According to DD-PBE0 on HSE06 geometries, a Nb–vacancy defect pair (Nb_{Zr}–Va_{O}) in monoclinic ZrO2 in P21/c (charge 0, spin 1/2, on the O site with 4 Zr at a mean 2.21 Å, about C1 symmetry, nucleus: Zr with 7 O at 2.05 to 2.27 Å, 3.57 Å from the atom with the most spin) (remark: not checked against measurements) has a quadrupole coupling eQVzz/h of ⁹¹Zr of -22.5 MHz.